Calculated properties

Q: What does scalar-relativistic r2SCAN give for a two-atom system of uncharged Li and Sc in free space (lowest electronic state found, classical scattering by the repulsive part of the potential, by centre-of-mass energy) (remark: not checked against measurements)?
A: The MTCS at 100 eV is 1.66 Å², the MTCS at 300 eV is 0.759 Å², the MTCS at 1000 eV is 0.292 Å² and the MTCS at 3000 eV is 0.0998 Å².

Task: estimate the scalar-relativistic r2SCAN result for a two-atom system of uncharged Be and Sb in free space (lowest electronic state found, classical scattering by the repulsive part of the potential, by centre-of-mass energy) (remark: not checked against measurements).
Answer: MTCS at 100 eV 2.52 Å², MTCS at 300 eV 1.37 Å², MTCS at 1000 eV 0.603 Å² and MTCS at 3000 eV 0.248 Å²

Q: What does scalar-relativistic CCSD(T) give for a two-atom system of uncharged H and F in free space (lowest electronic state found, classical scattering by the repulsive part of the potential, by centre-of-mass energy) (remark: not checked against measurements)?
A: The MTCS at 100 eV is 0.362 Å², the MTCS at 300 eV is 0.156 Å² and the MTCS at 1000 eV is 0.0423 Å².

Q: What does scalar-relativistic MP2 give for an isolated pair of neutral Ba and Os atoms (lowest electronic state found, classical scattering by the repulsive part of the potential, by centre-of-mass energy) (remark: not checked against measurements; less sure, as one determinant describes the pair poorly; far from CCSD(T), as second order isn't enough)?
A: The MTCS at 300 eV is 3.78 Å², the MTCS at 1000 eV is 2.23 Å² and the MTCS at 3000 eV is 1.26 Å².

Task: estimate the scalar-relativistic PBE0 result for an isolated pair of neutral Ti and Os atoms (lowest electronic state found, classical scattering by the repulsive part of the potential, by centre-of-mass energy) (remark: not checked against measurements).
Answer: MTCS at 100 eV 3.88 Å², MTCS at 300 eV 2.60 Å², MTCS at 1000 eV 1.51 Å² and MTCS at 3000 eV 0.814 Å²

Q: What does scalar-relativistic LDA give for a two-atom system of uncharged O and Os in free space (lowest electronic state found, classical scattering by the repulsive part of the potential, by centre-of-mass energy) (remark: not checked against measurements)?
A: The MTCS at 100 eV is 2.66 Å², the MTCS at 300 eV is 1.72 Å², the MTCS at 1000 eV is 0.929 Å² and the MTCS at 3000 eV is 0.454 Å².

Q: What does scalar-relativistic LDA give for a two-atom system of uncharged Zn and Ag in free space (lowest electronic state found, classical scattering by the repulsive part of the potential, by centre-of-mass energy) (remark: not checked against measurements)?
A: The MTCS at 100 eV is 4.32 Å², the MTCS at 300 eV is 2.74 Å², the MTCS at 1000 eV is 1.48 Å² and the MTCS at 3000 eV is 0.798 Å².

Task: estimate the scalar-relativistic PBE0 result for a two-atom system of uncharged N and V in free space (lowest electronic state found, classical scattering by the repulsive part of the potential, by centre-of-mass energy) (remark: not checked against measurements).
Answer: MTCS at 100 eV 1.89 Å², MTCS at 300 eV 1.14 Å², MTCS at 1000 eV 0.531 Å² and MTCS at 3000 eV 0.215 Å²